Task: estimate the ωB97M-V//ωB97X-D3(BJ) result for the gas-phase dissociation CoCl2(NCMe)⁺ → CoCl(NCMe)⁺ + Cl (NCMe: acetonitrile) (remark: not checked against measurements).
Answer: D(0 K) 1.57 eV

Q: What does ωB97M-V//ωB97X-D3(BJ) give for the fragmentation pathway [OsO2F2]⁺ → OsOF2 + [O]⁺ (gas phase) (remark: not checked against measurements)?
A: The D(0 K) is 7.61 eV.

Task: estimate the ωB97M-V//ωB97X-D3(BJ) result for the gas-phase dissociation Sn(dmamp)2⁻ (rearranged) → Sn(dmamp) + dmamp⁻ (dmamp: 1-dimethylamino-2-methyl-2-propoxo) (remark: not checked against measurements; the ion is at best metastable).
Answer: D(0 K) 1.94 eV

Task: estimate the ωB97M-V//ωB97X-D3(BJ) result for the gas-phase dissociation SnMe2I2⁺ (rearranged) → SnMe2I⁺ + I (remark: not checked against measurements).
Answer: D(0 K) 0.87 eV

Q: What does ωB97M-V//ωB97X-D3(BJ) give for HfCl2(OH)2⁺ → HfCl2(OH)⁺ + OH (gas phase) (remark: not checked against measurements)?
A: The D(0 K) is 2.40 eV.

Task: estimate the ωB97M-V//ωB97X-D3(BJ) result for the gas-phase dissociation TiH2F2⁺ (rearranged) → TiH2F⁺ (rearranged) + F (remark: not checked against measurements; unsure, as CCSD(T) disagrees).
Answer: D(0 K) 5.42 eV

Task: estimate the ωB97M-V//ωB97X-D3(BJ) result for the gas-phase dissociation SbH2(iPr)⁺ → SbH2 + iPr⁺ (remark: not checked against measurements).
Answer: D(0 K) 1.00 eV

Task: estimate the ωB97M-V//ωB97X-D3(BJ) result for YCl3(CO)⁻(g) → YCl2(CO)(g) + Cl⁻(g) (remark: not checked against measurements).
Answer: D(0 K) 3.35 eV

Task: estimate the ωB97M-V//ωB97X-D3(BJ) result for the gas-phase dissociation AlMe2(NH2)⁺ → AlMe(NH2)⁺ + CH3 (remark: not checked against measurements).
Answer: D(0 K) 0.97 eV

Q: What does ωB97M-V//ωB97X-D3(BJ) give for the gas-phase dissociation PbMe⁻ → Pb⁻ + CH3 (remark: not checked against measurements)?
A: The D(0 K) is 1.78 eV.

Q: What does ωB97M-V//ωB97X-D3(BJ) give for the gas-phase dissociation ZnMe(CF3)⁻ → Zn(CF3)⁻ + CH3 (remark: not checked against measurements)?
A: The D(0 K) is 1.56 eV.

Q: What does ωB97M-V//ωB97X-D3(BJ) give for the gas-phase dissociation GeCl3(dmp)⁻ → GeCl3⁻ + dmp (dmp: 3-dimethylaminopropyl) (remark: not checked against measurements)?
A: The D(0 K) is 0.81 eV.